{"formula": "Li2TlI2Cl", "sg": "I-42m", "xc": "HSE06", "remark": "doubtful: the cell and its end members may not have kept one structure", "E_mix (ref. Li2TlI3 and Li2TlCl3, both P-4m2) [meV atom⁻¹]": 24.51}